Task: estimate the DFT-LDA result for a neutral In antisite on the Ga site (site 1 of 2) in InGaAlSb₃ [Pm] (48-atom supercell, referenced to the pure elements) (remark: doubtful: it includes the strain energy of another functional's geometry).
Answer: formation energy E_f -0.07 eV

Q: What does DFT (PBEsol) give for Y₂Pd₂Ga [P4/mbm]?
A: The Hill shear modulus is 28.79 GPa, the Hill-averaged Young's modulus is 78.51 GPa, the C11 is 112.7 GPa, the C12 is 86.21 GPa, the C13 is 84.91 GPa and the C33 is 128.0 GPa.